| Crystal | Space group | System | Functional | Remark | Result |
|---|---|---|---|---|---|
| W | Im-3m | N at an interstitial site (N_{i}) | r2SCAN + defect scattering theory | spin-orbit coupling would change it | residual resistivity in the dilute limit 9.38 μΩ cm per at.% |
| polar orthorhombic (Pca21) Hf0.5Zr0.5O2 with La on 6.25% of the cation sites and compensating vacancies on 1.56% of the O sites | - | (001) film at 0% biaxial strain, one quasi-random Hf15Zr15La2O63 cell | DFT (r2SCAN) | not checked against measurements | calculated band gap (counting any defect levels) 3.98 eV |